DFT results

DFT-LDA gives Ge3Si7 (R3m) an electron band mass of 0.26 m_e.
DFT-LDA predicts that ordered W₀.₇₅Mo₀.₂₅Se₁.₅Te₀.₅ (#156) (-1.5% biaxial strain in the (0001) plane) has an electron band mass of 0.46 m_e.
GGA-PBEsol gives La₂ScAlO₆ (#87) (+2% biaxial strain in the (001) plane) an electron band mass of 0.72 m_e.
r2SCAN+rVV10 predicts that NaLaW2O8 (I-4) (+3% uniaxial strain along [001], other dimensions held) has an electron band mass of 1.78 m_e.
PBE+D3(BJ) gives Si₂CN₄ (#41) an electron band mass of 0.85 m_e.
PBE+D3(BJ) predicts that ordered W₀.₂₅Mo₀.₇₅S₂ (#187) (-1.5% uniaxial strain along [11-20]) (remark: doubtful) has an electron band mass of 0.57 m_e.
GGA-PBEsol gives ordered AgCl₀.₆Br₀.₄ (#71) an electron band mass of 0.22 m_e.
GGA-PBEsol gives CsPbBrCl₂ (#123) (-1% biaxial strain in the (100) plane) an electron band mass of 0.18 m_e.
BLYP+D3(BJ) predicts that diindium trioxide (In₂O₃) (#148) (+3.6% shear strain between [0001] and [11-20]) has an electron band mass of 0.14 m_e. In the lab, unstrained In2O3 (Ia-3) shows an electron mass of 0.3 m_e (density-of-states).
r²SCAN gives YAlN₂ (#156) an electron band mass of 0.32 m_e.
GGA-PBE gives lithium hexafluoroplatinate(IV) (Li₂PtF₆) (#136) (+2% biaxial strain in the (001) plane) (remark: doubtful) an electron band mass of 2.43 m_e.
PBE+D3(BJ) gives Hg₃S₂Se (#5) (remark: doubtful) an electron band mass of 0.82 m_e.
optB88-vdW predicts that Lu2Si2O7 (C2/m) (+1% biaxial strain in the (001) plane) has an electron band mass of 0.48 m_e.
WC gives BaAg₂SnS₄ (#23) (-0.5% biaxial strain in the (001) plane) an electron band mass of 0.29 m_e.
GGA-PBEsol gives ordered In₀.₄Ga₀.₆P₀.₄As₀.₆ (#44) (at 2 GPa) an electron band mass of 0.04 m_e.
GGA-PBEsol predicts that NaH₂As₃O₉ (#2) (+1% biaxial strain in the (001) plane) has an electron band mass of 0.51 m_e.